First-principles data

Crystal & System & Method & Remark & Distance of closest approach at 300 eV [Å] & Distance of closest approach at 1000 eV [Å] & Distance of closest approach at 3000 eV [Å] \\
\hline
isolated neutral He–Ta diatomic system & lowest-energy state found, zero impact parameter, as a function of c.m. collision energy & scalar-relativistic ωB97M-V & not checked against measurements & 0.4697 & 0.2963 & 0.1823 \\